Computed values

r²SCAN+U run on Mo20O49 [P1] finished: largest atomic moment = 1.63 μB, magnetisation = 0.02 T, lead of parallel spins over the best other order = -22 meV per magnetic atom
r2SCAN run on Cr5Ge [P-3m1, no. 164] finished: largest atomic moment = 2.87 μB, magnetisation = 0.00 T, size of the spin polarisation at Fermi level = 0.00 %
r2SCAN run on Ti2Hf5B2 [Pmmn, no. 59] (remark: the magnetic order is undecided) finished: largest atomic moment = 0.16 μB, magnetisation = 0.00 T, size of the spin polarisation at Fermi level = 0.00 %, lead of parallel spins over the best other order = -0.7 meV per magnetic atom
r²SCAN+rVV10 run on VMn2S4 [I4/mmm, no. 139] finished: largest atomic moment = 3.96 μB, magnetisation = 0.00 T, size of the spin polarisation at Fermi level = 0.00 %, lead of parallel spins over the best other order = -23 meV per magnetic atom
r2SCAN run on Mo2Cr2N3 [P-3m1, no. 164] finished: largest atomic moment = 2.23 μB, magnetisation = 0.00 T, size of the spin polarisation at Fermi level = 0.00 %, lead of parallel spins over the best other order = -228 meV per magnetic atom
PBEsol run on VFe2Ge [Fm-3m, no. 225] finished: largest atomic moment = 0.88 μB, magnetisation = 0.00 T, size of the spin polarisation at Fermi level = 0.00 %, lead of parallel spins over the best other order = -23 meV per magnetic atom
r2SCAN run on VBe2 [Fd-3m] (remark: the magnetic order is undecided) finished: largest atomic moment = 0.43 μB, magnetisation = 0.00 T, size of the spin polarisation at Fermi level = 0.00 %, lead of parallel spins over the best other order = -2.5 meV per magnetic atom
r2SCAN run on Ni6AlSi [P4/mmm] finished: largest atomic moment = 0.25 μB
r²SCAN+U run on Al3MnLi3O7 [Cm, no. 8] finished: largest atomic moment = 4.09 μB, magnetisation = 0.00 T, lead of parallel spins over the best other order = -56 meV per magnetic atom
r²SCAN+U run on RuScFeO5 [P2/m, no. 10] finished: largest atomic moment = 3.74 μB, magnetisation = 0.00 T, lead of parallel spins over the best other order = -87 meV per magnetic atom
r2SCAN run on Y4B3 [C2/m, no. 12] finished: largest atomic moment = 0.35 μB, magnetisation = 0.00 T, size of the spin polarisation at Fermi level = 0.00 %, lead of parallel spins over the best other order = -12 meV per magnetic atom
r2SCAN run on Pt5Ni3Co8 [P4/mmm, no. 123] finished: largest atomic moment = 2.13 μB, magnetisation = 1.19 T, size of the spin polarisation at Fermi level = 56 %, lead of parallel spins over the best other order = 16 meV per magnetic atom
r2SCAN run on Lu2RuO6 [Pbca] finished: largest atomic moment = 0.84 μB, magnetisation = 0.00 T, lead of parallel spins over the best other order = -20 meV per magnetic atom
r2SCAN run on CaCuNiTe3 [Cmcm] finished: largest atomic moment = 0.96 μB, magnetisation = 0.00 T, size of the spin polarisation at Fermi level = 0.00 %, lead of parallel spins over the best other order = -71 meV per magnetic atom
r²SCAN+U run on GaFe3Ni2Mg3O11 [R3m, no. 160] finished: largest atomic moment = 3.65 μB, magnetisation = 0.00 T, lead of parallel spins over the best other order = -122 meV per magnetic atom
r2SCAN run on Fe9Hf2Th [P63/mmc, no. 194] finished: largest atomic moment = 2.68 μB, magnetisation = 1.22 T, size of the spin polarisation at Fermi level = 23 %, lead of parallel spins over the best other order = 78 meV per magnetic atom